Q: What does r²SCAN give for Ti4Ag2SiC2 (P6_3/mmc, No. 194)?
A: The bulk modulus K is 140 GPa.

Q: What does the RPA on parting layers (on PBEsol's orbitals, with r2SCAN+D4's spacing and relaxation) give for tetragonal bismuth oxyiodide?
A: The exfoliation energy in the random phase approximation is 13.0 meV/Å^2.

Task: estimate the HSE06 result for Cs2Mo6Se3S3 (P-3, No. 147).
Answer: computed min. direct gap 0.56 eV

Q: What does DD-r2SCANH give for RaSmCdPSe2 (Cmcm, No. 63) (remark: 4f levels left out)?
A: The DD-r²SCANH Eg(min. direct) − Eg(fundamental) is 0.10 eV.

Task: estimate the r²SCAN result for Ca3Sc3AlSi2 (Fmmm).
Answer: bulk modulus K 48 GPa

Q: What does r²SCAN give for Ba6MgNi2W3O18 (I4/mmm, No. 139)?
A: The formation energy is -2.75 eV atom⁻¹.

Task: estimate the r²SCAN result for AcVO4 (I4_1/a, No. 88).
Answer: volume per atom 14.4 Å3/atom

Task: estimate the PBEsol result for La2YThN4 (R-3m, No. 166).
Answer: magnetic moment per atom 0.00 μB per atom

Task: estimate the r²SCAN result for a (10-11)-oriented surface of In2WO6 (P321, No. 150) (remark: may be polar).
Answer: specific surface energy 1.49 J m-2

Q: What does r²SCAN give for FeCoB8 (P2/m, No. 10)?
A: The bulk modulus K is 271 GPa.

Task: estimate the r²SCAN result for the neutral O vacancy in Ni2AlO4 (Fd-3m, No. 227).
Answer: net magnetic moment of the vacancy supercell relative to the pristine supercell 2 μB

Q: What does r2SCAN+U give for GdTiSiO5 (P-1, No. 2)?
A: The bulk modulus K is 146 GPa.

Q: What does RPBE give for a (100)-oriented surface of Pd5S2 (C2/c, No. 15)?
A: The specific surface energy is 0.30 J m-2.

Task: estimate the r2SCAN+rVV10 result for Ag3F2 (Im-3m, No. 229).
Answer: formation energy -0.68 eV atom⁻¹

Q: What does r²SCAN give for Nb20Co3Pt6Al (P2/m, No. 10)?
A: The bulk modulus K is 208 GPa.

Task: estimate the r²SCAN result for Cd2TeS (I-42d, No. 122).
Answer: formation energy -0.67 eV atom⁻¹

Q: What does HSE06 give for Li3Mg2Be2Al3S10 (I-42d, No. 122)?
A: The computed min. direct gap is 4.41 eV.

Q: What does r2SCAN+rVV10 give for Sr2BeSb2 (Ibam)?
A: The formation energy is -0.92 eV atom⁻¹.

Task: estimate the r²SCAN result for OsSi2 (osmium disilicide) (C2/m, No. 12).
Answer: ρ 9.64 g/cm^3, decomposition energy ΔEd (compound minus competing phases) 72 meV per atom, cohesive energy 6.23 eV atom⁻¹ and N(EF) 0.09 per eV per atom
As measured, OsSi2 (orthorhombic, Cmce) has a density of 9.66 g/cm³ (X-ray density, X-ray diffraction).

Q: What does r2SCAN+rVV10 give for MgSnO3 (magnesium metastannate) (R3c, No. 161)?
A: The G is 100 GPa and the E is 252 GPa.

Task: estimate the r2SCAN+rVV10 result for LaAlTe (Cmcm, No. 63).
Answer: formation energy -1.10 eV atom⁻¹

Task: estimate the r²SCAN result for Si3O3N2 (Cc).
Answer: bulk modulus K 140 GPa

Task: estimate the r²SCAN result for a (2-11)-oriented surface of ZnSc5Nb6O24 (P-1, No. 2) (on: anion).
Answer: E_ads(H) on an anion -2.80 eV

Q: What does r2SCAN+rVV10 give for MnGeO4 (Pnma, No. 62)?
A: The bulk modulus K is 211 GPa.

Task: estimate the r2SCAN+U+rVV10 result for Mn2GeSi4O12 (P1, No. 1).
Answer: computed min. direct gap 2.62 eV

Task: estimate the r²SCAN result for a (010)-oriented surface of K2Zn3O4 (C2/c, No. 15).
Answer: specific surface energy 0.56 J m-2

Q: What does r2SCAN+D4 give for a (10-12)-oriented surface of Al2TaS6 (P-31m, No. 162)?
A: The WF is 5.82 eV.

Q: What does r²SCAN give for PbCu5Pt2O12 (Pn-3, No. 201)?
A: The volume per atom is 10.3 Å3/atom.

Q: What does DD-r2SCANH with spin-orbit coupling give for CsAsO3 (Pbcm, No. 57)?
A: The computed energy gap is 7.20 eV.

Q: What does r²SCAN give for NbCoNi14Cu14H16 (P4)?
A: The volume per atom is 8.1 Å3/atom.

Task: estimate the r2SCAN+rVV10 result for BaMgSbF (P4/nmm, No. 129).
Answer: volume per atom 25.6 Å3/atom

Q: What does r²SCAN give for Sc4Al2N3 (P-3m1)?
A: The volume per atom is 14.2 Å3/atom.